Computed values

Calculations on gaseous ReOBr (name: bromooxorhenium) with ωB97M-V without VV10//ωB97X-D3(BJ) yield a molecular dipole moment of 1.52 D.

With ωB97M(2) with measured sublimation enthalpies and rev-vdW-DF2's formation energy of the solid, we obtain for the reaction Ir(CH2CHCH2)(CO)3(g) + Al(C2H5)3(g) → IrAl(s) + 5/6 CH3CHCH2(g) + 13/4 C2H4(g) + 3 CO(g) + H2(g) (remark: the same calculation in ωB97M-V missed its lab check) a ΔH_298K for the reaction of 2.17 eV.

Calculations on an In atom (bonded to 5 O; 2.41 Å from the defect) at an O vacancy (charge +2; the missing O was bonded to 1 In, 1 Ga and 2 Zn; nearest metals Ga at 1.9 Å, In at 2.4 Å, Zn at 2.4 Å, Zn at 2.9 Å and Zn at 3.0 Å) in amorphous indium gallium zinc oxide with an atomic ratio of In:Ga:Zn = 3:1:2 with DFT (r2SCAN) (remark: not checked against measurements; a learned potential made the glass; includes a lasting rearrangement of the glass; without the cell's charged background, about 0.2 eV higher per unit of positive charge; with the core hole its sign may differ) yield an initial-state indium 1s core-electron binding energy minus its mean value in the film without defects of 0.15 eV and an In 1s binding energy shift in the initial-state approximation, relative to the same atom without the defect of 0.00 eV.

Calculations on the dipolar dissociation (DD) channel e⁻ + MoO2Cl(NH2) → O⁻ + [MoOCl(NH2)]⁺ + e⁻ (gas phase) with ωB97M-V//ωB97X-D3(BJ) (remark: not checked against measurements) yield a thermodynamic threshold energy at 0 K of 12.87 eV.

Calculations on one Ru atom on free-standing pristine monolayer 1H-MoS2, at 4% biaxial tension (at its final position after adsorption) with r²SCAN+rVV10 (remark: this method missed its lab check) yield a distance from the sheet's mid-plane of 2.63 Å.

Calculations on the reaction C5H13O2Si* + H2O → C5H14O3Si + H* at a full inhibitor layer of trimethoxy(propyl)silane (bound by Si(nPr)(OMe)3 + H* → SiC5H13O2* + CH4O; 2.8 per nm²) on a-SiO2 slab with 4.1 surface OH per nm² (lateral cell area: 1.45 nm²) with rev-vdW-DF2//r²SCAN+rVV10 (remark: r2SCAN+rVV10 missed its lab check on layers' densities and losses; one patch of a glass that a learned potential made; the slab has a lower form) yield a reaction barrier from the adsorbed state of 1.33 eV, a transition-state energy relative to the separated reactants of 0.95 eV, a ΔEr for forming the adsorbed products from the non-interacting reactants of 0.24 eV, an E(separated products) − E(separated reactants) of 0.88 eV and an energy of desorption of the volatile product of 0.64 eV.

With r²SCAN+rVV10, we obtain for 3-atom bismuth cluster on the (100) surface of copper (most favorable adsorption geometry found, cluster unreacted with the surface) (remark: this method missed its lab check) a −E_form per atom of the adsorbed cluster, relative to isolated adatoms (positive = stable) of 0.08 eV, an energy cost of splitting off one atom as an isolated adatom of 0.04 eV and a cluster binding energy per atom with respect to atoms in vacuum (> 0 if bound) of 3.46 eV.

Calculations on the gas-phase dissociative electron attachment e⁻ + ZrCl2(OMe) → ZrCl(OMe)⁻ + Cl with CCSD(T)//ωB97X-D3(BJ) (remark: not checked against measurements) yield a thermodynamic threshold energy at 0 K of 4.23 eV.